Computed values

## Rh2MgCaN2 (space group Fmmm)
TPSS results
remark: doubtful: it includes the strain energy of another functional's geometry
ΔH_mix relative to CaRhN (P42/mmc) and MgRhN (P42/mmc): 10.23 meV atom⁻¹